Simulation summary

- InSb<sub>2</sub>Sn (space group #166): HISS (remark: doubtful) N(E) within ~0.2 eV of E<sub>F</sub> 0.381 states/eV per atom